Calculated properties

Compound & Space group & Method & Onset of direct absorption at 10 per μm [eV] & Direct absorption at 589 nm [per μm] & Efficiency of an ideal solar cell 0.5 μm thick by direct absorption [%] \\
\hline
cubic CsMgPO4·6H2O & - & r2SCAN shifted to the HSE06 gap & 8.16 & 0.00 & 0.0 \\
cubic F6NpPb & No. 225 & r2SCAN shifted to the HSE06 gap & 6.41 & 0.00 & 0.0 \\
cubic AcCl6Fr2Na & No. 225 & r2SCAN+rVV10 shifted to the HSE06 gap & 7.14 & 0.00 & 0.0 \\
cubic I8Li6Pb & No. 225 & r2SCAN shifted to the HSE06 gap + SOC & 3.51 & 0.00 & 1.1 \\
double perovskite Ba2MoNiO6 & No. 225 & r2SCAN+U shifted to the HSE06 gap & 4.07 & 0.00 & 0.1 \\
cubic Li3O12RbTa4 & No. 204 & r2SCAN shifted to the HSE06 gap & 4.64 & 0.00 & 0.0 \\
cubic Al3NdO8Pb2 & No. 224 & r2SCAN shifted to the HSE06 gap & 5.01 & 0.00 & 0.0 \\
cubic yttrium sulfide & No. 206 & r2SCAN+rVV10 shifted to the HSE06 gap & 4.06 & 0.00 & 0.4 \\
cubic BrClCsRb & No. 216 & r2SCAN+rVV10 shifted to the HSE06 gap & 6.65 & 0.00 & 0.0 \\
Rb2MgHgF6 & Fm-3m & r2SCAN shifted to the HSE06 gap & 6.48 & 0.00 & 0.0 \\
Sr(NO3)2 & Pa-3 & r2SCAN shifted to the HSE06 gap & 6.03 & 0.00 & 0.0 \\
Fr2NaBiI6 & Fm-3m & r2SCAN+rVV10 shifted to the HSE06 gap & 3.38 & 0.00 & 2.2 \\